DFT results

Compound & Space group & Method & Result & measured \\
\hline
Li$_{4}$Y$_{3}$Al$_{3}$Si$_{4}$ & #71 & PBE & formation energy from the elements -0.46 eV/atom & - \\
tetragonal tungsten bronze K$_{3}$W$_{5}$O$_{15}$ & - & r²SCAN & formation energy from the elements -2.37 eV/atom & - \\
NaPO3 & P21/c & HSE06 & calculated bandgap energy 7.28 eV & - \\
rock-salt praseodymium nitride & - & PBE & crystallographic density D$_{x}$ 7.21 g/cm³; energy above the lowest-energy combination of other phases -869 meV per atom; DOS at the Fermi level 0.03 per eV per atom & density = 7.49 g/cm³ (cubic, theoretical density) \\
W$_{2}$Fe$_{3}$Si & #194 & r²SCAN & formation energy from the elements -0.15 eV/atom & - \\
BaGa$_{2}$Se$_{4}$ & #66 & r2SCAN+rVV10 & crystallographic density D$_{x}$ 4.91 g/cm³; energy above the lowest-energy combination of other phases -39 meV per atom; cohesive energy per atom 4.00 eV/atom & density = 4.78 g/cm³ (SrAl2Se4 type, directly measured density) \\
Lu2Hf2BS3 & P63/mmc & PBE & formation energy from the elements -1.45 eV/atom & - \\
AgCrF5 & C2/c & r²SCAN & volume per atom 13.3 Å3/atom & - \\